Within DFT-r2SCAN, the 119Sn Mössbauer spectrum of Sr2Zn3SnGe4 (P-4m2) is found to have a δ_IS (Sn, rel. to CaSnO3 or SnO2) of 2.31 mm/s, an electric quadrupole splitting at the tin nucleus of 1.19 mm/s, a V_zz(Sn) of -14.3 ×10²¹ V/m² and a Sn quadrupolar asymmetry parameter η_Q of 0.00.